DFT results

NbO2I (space group Pnma)
functional: r2SCAN
volume: 21.9 Å^3/atom

RbZnGa2As3 (rubidium zinc gallium arsenide) (space group Immm)
functional: r2SCAN+rVV10
E_form: -0.37 eV atom⁻¹

Li2PtH6 (lithium platinum hydride) (space group Fm-3m)
functional: r2SCAN
E_form: -0.42 eV atom⁻¹

Ni2Mn3V3O12 (nickel manganese vanadium oxide) (space group R3)
functional: r2SCAN+rVV10
maximum local moment m_max: 3.52 Bohr magnetons
magnetic polarization J: 0.72 T
absolute DOS spin polarization at EF: 100 %
energetic preference for ferromagnetism over the lowest-lying alternative ordering: -40 meV per magnetic atom

Mg2ScAlSe5 (magnesium scandium aluminum selenide) (space group P-3m1)
functional: HSE06
calculated smallest direct gap: 1.30 eV

Li-Sn compound Li7Sn2 (space group Cmmm)
functional: r2SCAN
net magnetization: 0.00 μB/atom

K3NbAs2 (potassium niobium arsenide) (space group Ibam)
functional: r2SCAN
volume: 31.7 Å^3/atom

Sr2PbTiO6 (strontium lead titanium oxide) (space group P21/c)
functional: DD-r2SCANH with spin-orbit coupling
calculated bandgap energy: 3.74 eV